Calculated properties

Formula	Space group	System	Method	Remark	Result
3C-SiC	F-43m	Re on C's site, charge +1, 2 unpaired electrons, Re relaxed off the site, no free-carrier scattering, 1e20 defects/cm³	r²SCAN + T-matrix and Boltzmann transport	this method missed its lab check on dopants that give free carriers; the defect's scattering is probably a little low; leaves out scattering by the defect's spin or reorientation	κph at T = 200 K 162 W/mK; κph at T = 400 K 117 W/mK; κph at T = 600 K 92.0 W/mK
In2O3 (amorphous)	-	In atom (bonded to 5 O; to 4 O without the defect; 2.80 Å from the defect) at interstitial H (charge -1; as a hydroxyl; nearest metals In at 2.5 Å, In at 2.6 Å, In at 2.8 Å, In at 2.9 Å and In at 3.3 Å)	r²SCAN	not checked against measurements; a learned potential made the glass; it may ionize in a larger cell; metals trap two of the electrons, and in HSE06 such forms are almost never as stable as charge +1; without the cell's charged background, about 0.2 eV higher per unit of positive charge; with the core hole its sign may differ	In 1s binding energy shift in the initial-state approximation, relative to the In mean in the pristine film -0.01 eV; initial-state In 1s core-level binding energy shift relative to the same atom in the defect-free structure -0.52 eV
ZrO2	P4_2/nmc	tetragonal structure, uniaxial tension along [100], other stresses relaxed	r²SCAN	-	lowest vibrational frequency of a small supercell strained 1% in tension (rigid translations removed, imaginary shown as negative) 2.26 THz
amorphous indium gallium zinc oxide with an atomic ratio of In:Ga:Zn = 2:3:1	-	O atom (of a hydroxyl; neighbours Ga at 1.87 Å (which has 4 O), Ga at 2.26 Å (5 O), In at 2.32 Å (6 O); H at 0.993 Å; 0.99 Å from the defect) at interstitial H (charge +1; as a hydroxyl; nearest metals Zn at 2.3 Å, Zn at 2.4 Å, Ga at 2.4 Å, Ga at 2.5 Å and In at 3.0 Å)	r²SCAN ΔSCF	a learned potential made the glass; without the cell's charged background, about 0.2 eV higher per unit of positive charge	core-electron binding energy shift ΔCEBE of O 1s from the O mean in the defect-free film 1.36 eV
product complex of the gas-phase ligand exchange Cu(iPr-amd) + SiH2I2 → CuI + SiH2IN(C(CH3)(NCH(CH3)2))(CH(CH3)2)	-	singlet; iPr-amd: N,N'-diisopropylacetamidinate	PW6B95-D3(BJ)//ωB97X-D3(BJ)	not checked against measurements	ΔH_298 with respect to the isolated reactants -280.9 kJ/mol
an Al vacancy near the interface of SiO2 on the polar faces of Al0.25Ga0.75N	-	3.9 Å into the Al0.25Ga0.75N from interface 2, the N face, (000-1), of Al0.25Ga0.75N against SiO2, at a site bonded to 4 N	r²SCAN	one site in one model; not converged with the cell's size; an unsure charge correction; the same calculation in HSE06 missed its lab check	spacing of the (q/q−1) and (q+1/q) charge transition levels, U_eff = ε(q/q−1) − ε(q+1/q), at q = -2 0.49 eV
H2O2-induced oxidation in water of the Zn–Te linkage in a Zn(OH)(H2O)2–TeH cluster representing ZnTe	-	3 additional explicit water molecules, 1 M etchant, stepwise oxidation	ωB97M-V/C-PCM//B3LYP-D4	this method missed its lab check; probably too high, as this functional overestimates saddles with a long O-O bond; includes the metal's uptake of water; the metal may hold too few waters	Gibbs free energy change from the free reactants to the second transition state (Te–O bond forms as the Zn–Te and O–O bonds break and hydrogen is transferred) at 25 °C 83.4 kJ/mol
low-density amorphous structure of InGaZnO4 at 4.75 grams per cubic centimetre	-	O atom (neighbours Ga at 1.86 Å (which has 4 O), Zn at 1.92 Å (3 O), In at 2.21 Å (5 O)), pristine, quenched model 8, 1 eV broadening, energies calibrated against the measured ZnO peak	r²SCAN with a full core hole	not checked against measurements; a learned potential made the glass	oxygen K-edge photoabsorption cross section at peak 1 of 4 1.27 Mb; O K-edge absorption cross section at the 2nd of 4 peaks 0.66 Mb; maximum cross-section of the 3rd of 4 peaks in the O K-edge absorption spectrum 0.45 Mb; O K-edge NEXAFS peak height (absolute cross section, 4th of 4 peaks) 0.45 Mb
α-cristobalite SiO2 (101) with silanol number αOH = 4.9 nm⁻² (single silanols)	-	C atom (in C10H10O3Sc; bonded to H, 2 C and Sc; C-C 1.41 to 1.42 Å, C-Sc 2.45 Å; one of 5 alike) of the adsorbed product of the step O-Sc(C5H5)2* + O3 → O-Sc(C5H5)(C5H5O3)* (earlier: ScCp3 binds at O-H and loses Cp as CpH), adsorbate coverage of 0.61 per nm²	HSE06 ΔSCF on r²SCAN+rVV10 geometries	its lab check passed, but had no case like this; the product may have lower forms	C 1s BE (vs. E_vac of the adsorbate-free surface, one-point calibration to experiment) 289.83 eV
InGaZnO4 (R3m) with Pb on 6.25% of the Zn sites (7.7×10²⁰ cm⁻³)	-	crystal with Ga and Zn in separate layers, periodic array of neutral dopants, at the undoped r2SCAN lattice, site symmetry m, no spin-orbit coupling	r²SCAN	not checked against measurements; one dopant per cell can't show mixed charge states	number of delocalized host-band carriers per dopant atom 0.00
hydroxylated α-Al2O3(1-102), with 4.1 terminal OH and 4.1 bridging OH per nm², after adsorbing 6.6 HF per nm²	-	1.22 nm² cell	r²SCAN+rVV10	a rebuilt layer, which a real surface needn't reach; the starting surface has a lower form	q_F from Bader charge analysis, averaged over added F with 1 Al in the first coordination shell -0.87 e; average F–Al distance for added F with 1 bonded Al neighbours 1.751 Å
vacuum-separated HfO2 (011) slab containing 8 cation planes and constructed from the non-centrosymmetric orthorhombic structure (space group Pca2_1)	-	polar axis along c, 2 H2O adsorbed on each surface per 37 Å² cell	r²SCAN+rVV10	this method missed its lab check; includes the effect of the field from its faces' net charge; the bare film is only metastable	total-energy change on adsorption per H2O added to the pristine slab (negative if stabilizing) -1.851 eV
(11-20) surface of AlN, otherwise clean	-	reaction NH3(g) + Cl* → NH2* + HCl(g) (exchange with a surface group; the molecule's H atom bonds to the surface group's Cl atom, and the rest of the molecule stays on the surface) at a surface Al atom, one N neighbour carrying H, 1.07 nm² slab cell	r²SCAN+rVV10	its k-points omit Γ, so the gap may be too wide	highest occupied orbital energy E_HOMO of the unreacted slab (vacuum level at zero) -6.22 eV; lowest unoccupied energy level of the starting slab with respect to vacuum -2.64 eV; energy of the slab's highest occupied state with respect to vacuum after reaction and desorption of any gaseous byproduct -5.50 eV; slab LUMO energy relative to vacuum after the reaction step (any gaseous product removed) -2.07 eV
amorphous indium gallium zinc oxide with an atomic ratio of In:Ga:Zn = 3:2:1	-	O atom (bonded to 1 In, 1 Ga and 2 Zn; 3.15 Å from the defect) at an O vacancy (charge 0; the missing O was bonded to 2 In, 1 Ga and 1 Zn; nearest metals Zn at 1.5 Å, Ga at 1.7 Å, In at 2.2 Å, In at 2.7 Å and In at 3.2 Å)	LAK on r²SCAN geometries	such values missed their lab check; a learned potential made the glass; the sign means little, as η is near 1	oxygen-17 quadrupolar coupling C_Q -1.39 MHz
(110) facet of NiF2	-	reaction NiH* + F* + SiH4(g) → NiH2* + SiH3F(g) at a top Ni atom (originally bonded to 5 F), lateral cell area of 1.20 nm²	RPBE//r²SCAN+rVV10	not checked against measurements	ΔE_uptake of the ligand -0.48 eV
TaN	P-6m2	I trapped at a vacancy of Ta, I next to 6 N and 8 Ta, including the vacancy's formation, I taken from HI with release of H2, removed Ta referred to the pure element	r²SCAN	not checked against measurements	energy of solution ΔE_sol (ZPE not included) 9.37 eV; heat of solution with zero-point correction 9.39 eV
clean Si(001)-(2×1) surface	-	reaction Si3H8(g) → SiH(SiH3)2* + H* (dissociative adsorption) at facing atoms of two dimer rows (bare Si and bare Si), periodic cell with a 2.36 nm² cross section	r²SCAN+rVV10	its k-points omit Γ, so the gap may be too wide	highest occupied orbital energy E_HOMO of the unreacted slab (vacuum level at zero) -5.35 eV; lowest unoccupied energy level of the starting slab with respect to vacuum -4.77 eV
amorphous indium gallium zinc oxide with an atomic ratio of In:Ga:Zn = 2:1:2	-	Zn atom (bonded to 5 O at 1.93 to 2.14 Å), defect-free, melt-quenched sample 5	r²SCAN with semicore states	such values missed their lab check; a learned potential made the glass	zinc-67 quadrupolar coupling C_Q -12.2 MHz
Pb2ZrTiO6	R3m	Ag replacing Zr (Ag(Zr))	r²SCAN with HSE06 band edges	less sure for a partly filled d or f shell; the host's gap is unsure	(3-/2-) defect level above the top of the valence band 1.24 eV; (3-/2-) defect level below the bottom of the conduction band 2.64 eV
[WO2F2(OH)2]²⁻(aq) + H⁺(aq) + e⁻ ⇌ [WOF2(OH)3]²⁻(aq)	-	-	r²SCAN-D4/SMD//B3LYP-D4 with 12 explicit outer waters	the method's mean absolute error on like measurements is 0.30 V; a structure keeps a stray imaginary mode	E°_red (vs. SHE) -0.75 V
the reaction AlH(CH3)2* → Al(CH3)2* + H* on Al-terminated Al3Ta(110) precovered with 8.6 CH3 per nm²	-	1.4 nm² cell	optB88-vdW//rev-vdW-DF2	the same calculation in rev-vdW-DF2 missed its lab check on clean surfaces' barriers; an adsorbed state may be short-lived; the layer has a lower arrangement that the search missed; the layer rearranges into a higher form than its reference, and a lower one may exist	reaction barrier measured from the adsorbed reactant 1.66 eV
GaAs	-	Cl replacing As (Cl(As)), q = +2	PBEsol (partly with r²SCAN force constants) + T-matrix	not checked against measurements; the defect's scattering is probably a little low; a charged defect's resonance can depend on the cell's size	frequency of the lowest phonon-scattering resonance, sharp or broad, determined from scattering phase shifts 1.7 THz
amorphous In-Ga oxide (In:Ga = 3:1)	-	O atom (bonded to 3 In and 1 Ga; 2.51 Å from the defect) at interstitial H (charge -1; as H on metal; nearest metals Ga at 1.7 Å, In at 2.0 Å, Ga at 2.6 Å, In at 3.6 Å and Ga at 3.7 Å)	r²SCAN	not checked against measurements; a learned potential made the glass; usually not the lowest form at this charge; without the cell's charged background, about 0.2 eV higher per unit of positive charge; with the core hole its sign may differ	O 1s binding energy shift in the initial-state approximation, relative to the O mean in the pristine film -0.01 eV; initial-state O 1s core-level binding energy shift relative to the same atom in the defect-free structure -0.04 eV
adsorbed Pb monomer on ML 1T-PtS2	-	-	r²SCAN+rVV10	this method missed its lab check on barriers; may depend on the cell and k-mesh	adatom migration barrier for hopping in the most favorable direction 0.093 eV
pristine Ru(0001)	-	ordered monolayer of the alkyne C12H5F17 (R-C≡CH → RCC* + ½ H2, R = 1H,1H,2H,2H-perfluorodecyl), molecular coverage 3.17 nm⁻², 2 per periodic cell	BEEF-vdW on rev-vdW-DF2 geometries	not checked against measurements	energy of reaction per attached molecule starting from the unfunctionalised substrate and the gas (negative if downhill) -2.88 eV; work function of the unfunctionalized surface 5.24 eV
product complex of the gas-phase protolysis Ir(Me-amd)(CO)2 + HCl → IrCl(CO)2 + HMe-amd	-	singlet; HMe-amd: N,N'-dimethylacetamidine, Me-amd: N,N'-dimethylacetamidinate	ωB97X-D3(BJ)	-	Ir-N internuclear distance for the bond broken in going from reactants to products 2.10 Å; bond order (Mayer) of the Ir–N bond broken on going from reactants to products 0.47; H-Cl internuclear distance for the bond broken in going from reactants to products 3.07 Å; bond order (Mayer) of the H–Cl bond broken on going from reactants to products 0.00; r(Ir–Cl) for the bond made in the reaction 2.34 Å; Ir-Cl Mayer bond order (bond formed by the reaction) 0.74
clean h-La2O3(0001) surface	-	surface O atom (bonded to 3 La, and to Ru of the adsorbate; 0.1 Å above the adsorbate-free surface's top heavy atom) beside intact adsorbed RuO4, adsorbate coverage of 0.83 per nm²	r²SCAN ΔSCF on r²SCAN+rVV10 geometries	its lab check passed, but had no case like this; a little less sure, as it converged slowly	O 1s BE (vs. E_vac of the adsorbate-free surface, one-point calibration to experiment) 533.32 eV
Cu	Fm-3m	pair of Mn atoms, each substituting for Cu,, periodic simulation cell of 108 sites	RPBE on rescaled r²SCAN geometries	not checked against measurements; only an order of magnitude, with no vibrational entropy	log10 of the equilibrium association constant K = [XY]/([X][Y]) in dilute solution at 100 °C (pair and free-solute concentrations per host atom) 1.8; log10 of the equilibrium association constant K = [XY]/([X][Y]) in dilute solution at 400 °C (pair and free-solute concentrations per host atom) 1.6
metal-ferroelectric-metal stack of (111)-oriented Pca2_1 Hf0.5Zr0.5O2 and Pt(111) electrodes at zero bias	-	6 cation planes thick, ordered alloy, fcc Pt strained to fit the film, abrupt single-domain model, polarization counted from cubic fluorite, with Al in place of all the outermost cations and 1/2 O removed for each outermost cation at its top interface, polarized toward the top interface, at the interface that the polarization points away from	r²SCAN+rVV10	not checked against measurements; an electrode reconstructed	distance along the interface normal from the film's last cations to the 1st electrode layer 3.03 Å; buckling of the first electrode layer 0.15 Å; area-normalized Bader charge of the adjacent half-electrode 0.54 e/nm²; average net charge on the film's outermost oxygen atoms from Bader analysis -1.20 e; max. height of film O above the film's terminating cation layer 1.10 Å
Ge(100)-(2×1), with one H on each dimer atom	-	etch step (*Ge)2(*GeH)Ge• + F2(g) → (*Ge)2(*GeH)GeF + F(g) (the dangling bond taking F from F2), 1.28 nm² cell	HSE06-D3(BJ)//r²SCAN+rVV10	not checked against measurements; other bonds change too	energy of the separated products relative to the separated reactants -3.23 eV; E(adsorbed products) − E(separated reactants) -6.39 eV; desorption energy E_des of the volatile product 3.15 eV
amorphous indium gallium zinc oxide with an atomic ratio of In:Ga:Zn = 3:1:1	-	Zn atom (bonded to 4 O; 2.42 Å from the defect) at an O vacancy with one H 2.7 Å away (charge -1; as H on metal; the missing O was bonded to 2 In and 1 Ga; the metals nearest to the vacant site are In at 1.5 Å, Ga at 1.7 Å, In at 2.9 Å, Zn at 3.2 Å and In at 3.3 Å)	LAK on r²SCAN geometries	such values missed their lab check; a learned potential made the glass; metals trap two of the electrons, and in HSE06 such forms are almost never as stable as charge +1; includes a lasting rearrangement of the glass; the sign means little, as η is near 1	zinc-67 quadrupolar coupling C_Q 18.2 MHz
GaN(10-10) carrying 2.0 × 10¹⁴ HF cm⁻² on a termination of one OH per top Ga and one H per top N	-	lateral cell area of 0.99 nm²	r²SCAN+rVV10	a rebuilt layer, which a real surface needn't reach	broken backbonds per supercell 5